Simulation summary

compound; system; functional; remark; change in work function after coating, taken as the vacuum-level step with band bending neglected [eV]
bare anatase TiO2(101); ordered monolayer of the phosphonic acid C11H26NO3P (R-PO(OH)2 → RPO3H* + H*, R = 11-aminoundecyl, H* on a surface anion), 5.17 molecules per nm², 2 per cell; optB88-vdW on rev-vdW-DF2 geometries; "this kind of calculation missed its lab check; such changes were mostly too negative; protons moved, so the layer isn't quite the equation's product"; -1.82
clean rutile SnO2 (110) surface; ordered monolayer of the phosphonic acid C2H7O3P (R-PO(OH)2 → RPO3H* + H*, R = ethyl, H* on a surface anion), 2.33 molecules per square nanometre, with 1 in the computational cell; r2SCAN+rVV10 on rev-vdW-DF2 geometries; "this kind of calculation missed its lab check; sensitive to the slab's thickness; such changes were mostly too negative; protons moved, so the layer isn't quite the equation's product"; -1.41